Simulation summary

* rhombohedral Ti3Co4Cu (#166): PBEsol near-Fermi-level density of states (DOS, window half-width ≈ 0.4 eV) 0.777 states/eV per atom
* tetragonal Ba2Pt3AgSn4 (#115), Zn(Sn) (site 1 of 3), substituted fraction x = 1/16: r2SCAN+SOC near-Fermi-level density of states (DOS, window half-width ≈ 0.4 eV) 0.499 states/eV per atom